{"compound": "Na2(OH)Br", "space_group": "P21/m, monoclinic", "method": "r²SCAN+rVV10", "mass per unit volume [g/cm³]": 2.93, "formation energy ΔEcp relative to the most competing phases [meV atom⁻¹]": 2, "cohesive energy of the solid [eV atom⁻¹]": 3.39}
{"compound": "LuSCl", "space_group": "Pbcn", "method": "r²SCAN+D4", "mass per unit volume [g/cm³]": 4.54}